DFT results

formula  space group  method  formation energy [eV/atom]
SnS2O6  Pa-3, No. 205  DFT-LDA  -1.57